DFT results

With RPBE-D3(0) on r²SCAN+rVV10 geometries, we obtain for one H2S molecule on a suspended 1H-MoS2 monolayer with a nanopore of one ring, three Mo and three S columns missing (chemisorbed, molecule dissociated) (remark: one such state, which may not be the lowest) a magnitude of the strongest oppositely oriented atomic moment, PAW-sphere integration of 1.31 μB and a largest on-site moment in the PAW sphere, magnitude of 1.32 μB.

With HSE06-D3(BJ) on r²SCAN+rVV10 geometries, we obtain for a lone HCl molecule on free-standing graphene with a one-ring nanopore of six missing atoms (at the physisorption minimum) (remark: the molecule can also react with the sheet) a magnitude of the strongest oppositely oriented atomic moment, PAW-sphere integration of 0.58 μB and a largest on-site moment in the PAW sphere, magnitude of 0.58 μB.